Computed values

According to DFT (LDA), monoclinic RuAsSe (space group No. 14) has a theoretical E_gap of 0.62 eV.